First-principles data

α-quartz SiO2, C-N pair (CSi–NO), charge 0, C1 symmetry by RPBE at r²SCAN's lattice -> interatomic distance d_C–O from the defect C, averaged over 3 adjacent O atoms 1.417 Å, length of the defect's N-C bond 1.427 Å
α-Al2O3 [R-3c], C on Al's site next to F on O's site, charge +2, C1 symmetry by RPBE at r²SCAN's lattice -> interatomic distance d_C–O from the defect C, averaged over 3 adjacent O atoms 1.307 Å, interatomic distance d_F–Al from the defect F, averaged over 2 adjacent Al atoms 1.868 Å